crystal & symmetry & system & method & result \\
\hline
CaLaNi8Sr2 & R3m & at 12 GPa & r2SCAN & density of states within about 0.4 eV of the Fermi level 0.633 states/eV per atom \\
MnPdNi4 & F-43m & spins parallel & PBEsol & density of states within about 0.4 eV of the Fermi level 1.476 states/eV per atom; largest spin moment on one atom 3.624 μB \\